First-principles data

crystal	symmetry	case	theory	electron affinity [eV]
BaSr2FeO5	Immm	(010) surface, 5.8 Å film	GGA-PBEsol	4.31